Simulation summary

formula & symmetry & method & magnetic moment [μB/atom] \\
\hline
tetragonal As2 Ni2 Sr1 & I4/mmm, No. 139 & BEEF-vdW & 0.00 \\
Cr2TaO6 & Pna21 & r2SCAN+U+rVV10 & 0.56 \\